Computed values

LaTa2O6 (C2/c) / r2SCAN / formation energy -3.22 eV/atom
tetragonal Tl2MnSiSe4 (#121) / r2SCAN / magnetic moment 0.00 μB/atom
cubic K2MgHgCl6 (#225) / HSE06 / calculated least direct gap 3.18 eV
monoclinic NaAgP2S6 (#5) / HSE06 / formation energy -0.43 eV/atom
Y3BiTe3 (R3m) / PBE / density 5.76 g/cm³ / energy above competing phases 75 meV/atom / cohesive energy 4.42 eV/atom
rhombohedral Na3AuSe2 (#167) / HSEsol / formation energy -0.96 eV/atom
tetragonal LiBaYP2 (#119) / HSEsol / calculated band gap 1.21 eV
orthorhombic TlTi2F7 (#65) / r2SCAN / largest atomic moment 0.72 μB / magnetisation 0.00 T / lead of parallel spins over the best other order -20 meV per magnetic atom
cubic IrTeI (#216) / r²SCAN+D4 / calculated band gap 1.11 eV
orthorhombic RbTaSe3 (#36) / r²SCAN+rVV10 / volume 28.4 Å³/atom
tetragonal CoPdP (#129), (101) slab, nonmagnetic calculation / r2SCAN / work function 4.71 eV
BiAuO2 (C2/c) / r2SCAN / formation energy -0.76 eV/atom